r²SCAN gives white tin (Sn) a lattice constant a of 5.875 Å, a c lattice constant of 3.195 Å, a volumetric mass density of 7.151 g/cm^3, an average nearest-neighbour interatomic distance of 3.044 Å, a smallest first-neighbour distance of tin of 3.044 Å and a distance from Sn to its farthest first-shell neighbor of 3.195 Å. Experiment gives it a = 5.832, c = 3.182 Å (tetragonal, powder, 298 K, X-ray diffraction) and a density of 7298.4 kg/m³, or 7.2984 g/cm³ (β, 288 K).

r²SCAN gives Zr3Ti2Zn (space group P4/mmm) a lattice constant a of 3.116 Å, a c lattice constant of 12.24 Å, a volumetric mass density of 6.075 g/cm^3 and an average nearest-neighbour interatomic distance of 2.983 Å.

r²SCAN gives orthorhombic Ag1 Au1 Cs2 S4 Ti1 (space group C222) (under an applied pressure of 2 GPa) a lattice constant a of 5.859 Å, a cell parameter along the b axis of 13.53 Å, a c lattice constant of 5.962 Å, a volumetric mass density of 5.249 g/cm^3, an average nearest-neighbour interatomic distance of 2.597 Å and a smallest first-neighbour distance of silver of 2.534 Å.

HSE predicts that trigonal ordered Mg0.25Zn0.75Se0.5Te0.5 (space group P3m1) has a lattice constant a of 4.226 Å, a c lattice constant of 14.01 Å, a volumetric mass density of 4.856 g/cm^3, an average nearest-neighbour interatomic distance of 2.553 Å, a smallest first-neighbour distance of magnesium of 2.704 Å and a distance from Mg to its farthest first-shell neighbor of 2.793 Å.

rev-vdW-DF2 gives monoclinic N (space group C2/c) (ε_[001] = +1%, uniaxial) (remark: doubtful) a lattice constant a of 6.294 Å and a cell parameter along the b axis of 4.053 Å.

r²SCAN predicts that Sr3Ga2O6 (space group I4/mmm) has a lattice constant a of 3.851 Å, a c lattice constant of 20.17 Å, a volumetric mass density of 5.533 g/cm^3 and an average nearest-neighbour interatomic distance of 2.074 Å.

r²SCAN predicts that monoclinic Mg1 Ni1 Pt2 (space group C2/m) has a lattice constant a of 5.601 Å, a cell parameter along the b axis of 7.113 Å, a c lattice constant of 2.829 Å, a volumetric mass density of 13.94 g/cm^3, an average nearest-neighbour interatomic distance of 2.668 Å and a mean bond length at the Ni site for 12-fold coordination of 2.718 Å.

GGA-PBEsol predicts that monoclinic Ba2 Se5 Si1 (space group Cm) has a lattice constant a of 8.511 Å, a cell parameter along the b axis of 10.35 Å, a c lattice constant of 6.834 Å, a volumetric mass density of 4.897 g/cm^3, an average nearest-neighbour interatomic distance of 2.533 Å and a lattice parameter β (conventional cell) of 128.2 degrees.

r²SCAN gives V4MoAl (space group P4/mmm) (at 4 GPa) a lattice constant a of 3.057 Å, a c lattice constant of 8.744 Å, a volumetric mass density of 6.641 g/cm^3, an average nearest-neighbour interatomic distance of 2.572 Å, a smallest first-neighbour distance of aluminum of 2.642 Å and a distance from Al to its farthest first-shell neighbor of 3.057 Å.

r²SCAN predicts that monoclinic Ge3 Hf1 Pt2 (space group Pm) (remark: doubtful: two programs disagree under PBEsol) has a lattice constant a of 4.574 Å and a c lattice constant of 6.238 Å.

r²SCAN gives HfFeNiSi2 (space group I-4m2) a lattice constant a of 3.711 Å, a c lattice constant of 9.627 Å, a volumetric mass density of 8.747 g/cm^3, an average nearest-neighbour interatomic distance of 2.362 Å, a smallest first-neighbour distance of silicon of 2.235 Å and a distance from Si to its farthest first-shell neighbor of 2.323 Å.

r²SCAN predicts that monoclinic Ag2 Au1 (space group C2/m) has a lattice constant a of 5.068 Å, a cell parameter along the b axis of 8.640 Å, a c lattice constant of 2.888 Å, a volumetric mass density of 13.19 g/cm^3, an average nearest-neighbour interatomic distance of 2.880 Å and a mean bond length at the Au site for 12-fold coordination of 2.905 Å.

r²SCAN gives trigonal Al2 N1 P1 (space group P3m1) (under an applied pressure of 5 GPa) a lattice constant a of 3.415 Å, a c lattice constant of 5.697 Å, a volumetric mass density of 2.855 g/cm^3, an average nearest-neighbour interatomic distance of 2.001 Å, a smallest first-neighbour distance of aluminum of 1.877 Å and a distance from Al to its farthest first-shell neighbor of 2.028 Å.

r²SCAN predicts that tetragonal Al1 Ba1 Cu1 Si2 (space group I-4m2) (ε_[001] = -0.8%, uniaxial) has a lattice constant a of 4.402 Å, a c lattice constant of 10.21 Å, a volumetric mass density of 4.770 g/cm^3, an average nearest-neighbour interatomic distance of 2.691 Å, a smallest first-neighbour distance of silicon of 2.491 Å and a distance from Si to its farthest first-shell neighbor of 2.559 Å.

r²SCAN gives orthorhombic Pt2 W1 (space group Immm) (under an applied pressure of 12 GPa) a lattice constant a of 2.736 Å, a cell parameter along the b axis of 3.917 Å, a c lattice constant of 8.199 Å, a volumetric mass density of 21.70 g/cm^3, an average nearest-neighbour interatomic distance of 2.700 Å and a smallest first-neighbour distance of platinum of 2.682 Å.

HSE06+D3 gives rhombohedral S5 Se1 Zr3 (space group R3) a lattice constant a of 6.369 Å, a c lattice constant of 18.22 Å, a volumetric mass density of 3.992 g/cm^3, an average nearest-neighbour interatomic distance of 2.568 Å, a smallest first-neighbour distance of sulfur of 2.553 Å and a distance from S to its farthest first-shell neighbor of 2.557 Å.